Computed values

We ran DFT (r2SCAN) on an O atom (bonded to 1 Ga and 2 Zn; 3.24 Å from the defect) at an O vacancy holding one H (charge -1; as H on metal; the missing O was bonded to 1 In, 2 Ga and 1 Zn; nearest metals Zn at 1.6 Å, In at 2.0 Å, Ga at 2.3 Å, In at 3.2 Å and Ga at 3.4 Å) in InGaZnO4 (amorphous, low density, 5.24 g/cm³) (remark: such values missed their lab check; a learned potential made the glass; it may ionize in a larger cell; metals trap two of the electrons, and in HSE06 such forms are almost never as stable as charge +1) and found that its oxygen-17 quadrupolar coupling C_Q is 3.89 MHz and its asymmetry parameter η of the electric field gradient tensor is 0.39.